Crystal; Case; Theory; Remark; Adsorption energy (negative if bound) [eV]
phenol adsorbed on α-quartz SiO2(0001) with 9.7 geminal silanols per nm²; associative (non-dissociative) adsorption at 0.70 nm⁻²; RPBE-D3//r2SCAN+rVV10; the same calculation in r2SCAN+rVV10 missed its lab check; -0.52